Calculated properties

r²SCAN gives Ru5V3 [Cmmm, orthorhombic] a formation energy of -0.22 eV atom⁻¹.
r²SCAN+U predicts that CoLi2NaF6 [P1, triclinic] has a mean Bader basin volume V_Bader of Na of 7.7 Å3, a mean Bader basin volume V_Bader of Li of 3.0 Å3, a mean Bader basin volume V_Bader of Co of 7.3 Å3 and a mean Bader basin volume V_Bader of F of 14.4 Å3.
r²SCAN+rVV10 predicts that C10H10F2S2 [P-1, triclinic] has a B/G ratio of 2.12, a longitudinal speed of sound of 3.47 km s⁻¹, a shear wave velocity of 1.87 km s⁻¹, an average elastic wave velocity vm of 2.08 km s⁻¹, a Debye temperature θD of 288 K and a theoretical minimum κL of 0.86 W/mK.
r²SCAN+rVV10 gives Sr3GeS4 [Pmm2, orthorhombic] a formation energy relative to the convex hull of 87 meV atom⁻¹, a cohesive energy (E_coh) of 4.66 eV atom⁻¹ and a density of 3.72 g/cm^3.
r²SCAN+rVV10 predicts that FrSbS2 [C2/c, monoclinic] has a mean atomic volume of 37.1 Å³/atom.
r²SCAN+rVV10 predicts that PuMgRbBr6 [P-31c, trigonal] has a mn* parallel to the (001) plane of 27 m₀.
r²SCAN predicts that Zn5Pt5Y2 [Pmmm, orthorhombic] has an yttrium 4d density of states at the Fermi energy per eV per yttrium atom of 0.84, a platinum 5d density of states at the Fermi energy per eV per platinum atom of 0.19 and a zinc 3d density of states at the Fermi energy per eV per zinc atom of 0.013.
r²SCAN predicts that YCs3F7 [Cm, monoclinic] has an electron DOS mass mde of 3.3 m₀, an effective density of states in the conduction band at 300 K of 1.5e+20 per cm³, a hole effective mass mh* of 7.0 m₀, a hole DOS effective mass of 8.8 m₀, a NV (300 K) of 6.6e+20 per cm³ and an energy separation to the next valence band of the same spin of 0.11 eV.
r²SCAN predicts that In4Sr4Ba3 [Immm, orthorhombic] has a mean atomic volume of 42.5 Å³/atom.
r²SCAN+U+rVV10 shifted to the HSE06 gap gives TlNiRhCl6 [P312] a refractive index extrapolated to infinite wavelength of 2.02, a high-frequency dielectric constant ε∞ of 4.09, a n(589 nm) of 2.11, a birefringence in the long-wavelength limit of 0.010, a birefringence at a wavelength of 589 nm of 0.015 and a V-number of 14.
r²SCAN predicts that PdRuLaSi2 [I-4m2, tetragonal] has a free-carrier plasma energy without interband screening of 3.94 eV, a minimum unscreened plasma energy over polarizations of 3.37 eV, a position of the lowest plasmon resonance of 15.14 eV, a plasmonic FOM (−Re ε/Im ε) at 633 nm of 0.11, a solar-weighted absorptance of an optically thick sample of 46 % and a T_lum (film thickness 10 nm) of 32 %.
r²SCAN predicts that InAu5 [R32, rhombohedral] (remark: metallic, and in good metals electrons carry most of the heat) has an electronic thermal conductivity from the Wiedemann–Franz law at 300 K of 75 W/mK, a B/G ratio of 7.51, a longitudinal speed of sound of 3.10 km s⁻¹, a shear wave velocity of 1.04 km s⁻¹, an average elastic wave velocity vm of 1.19 km s⁻¹, a Debye temperature θD of 135 K and a theoretical minimum κL of 0.42 W/mK.
r²SCAN+U gives Ag2CuPdF6 [P21/c] a formation energy of -1.46 eV atom⁻¹.
r²SCAN predicts that ScTi5C6 [C2/m] has a hyperbolic spectral bandwidth Δ(ħω) of 0.00 eV and an average imaginary part of the interband relative permittivity (800–2500 nm) of 29.
r²SCAN shifted to the HSE06 gap+SOC gives ZrBi2SrO6 [R3, rhombohedral] a refractive index extrapolated to infinite wavelength of 2.27, a high-frequency dielectric constant ε∞ of 5.14, a n(589 nm) of 2.38, a birefringence in the long-wavelength limit of 0.071, a birefringence at a wavelength of 589 nm of 0.093 and a V-number of 15.
r²SCAN gives Laves phase Fe3U2Ge [P63/mmc, hexagonal] an ε′(633 nm) of -2.8 and an optical dielectric constant (imaginary part, 633 nm) of 30.